First-principles data

PBEsol ΔSCF on r2SCAN+rVV10 geometries run on clean (100) surface of germanium with p(2×2) ordering of buckled dimers, surface Ge atom (bonded to H and 3 Ge; 0.4 Å below the adsorbate-free surface's top heavy atom) beside reacted HCl (split into Cl (on Ge) and H (on Ge)), surface concentration Γ = 0.78 nm⁻² (remark: a 3p hole stands in for the 3d one; other products may be lower) finished: binding energy E_b of the germanium 3d5/2 level with respect to the vacuum level of the surface without adsorbates (calibrated to one measured line) = 33.99 eV, Ge 3d5/2 binding energy shift relative to the substrate peak = 0.17 eV
PBEsol ΔSCF on r2SCAN+rVV10 geometries run on Si0.5Ge0.5(100)-(2×1), with one H on each dimer atom, surface Ge atom (bonded to H and 2 Ge, and to Sn of the adsorbate; 0.1 Å above the adsorbate-free surface's top heavy atom) beside reacted Sn(NMe2)4 (split into C6H18N3Sn (on Ge) and C2H6N (on Si)), coverage 0.82 per nm² (remark: its lab check passed, but had no case like this; one random arrangement of the alloy; a 3p hole stands in for the 3d one; other products may be lower) finished: binding energy E_b of the germanium 3d5/2 level with respect to the vacuum level of the surface without adsorbates (calibrated to one measured line) = 33.85 eV, Ge 3d5/2 binding energy shift relative to the substrate peak = 0.16 eV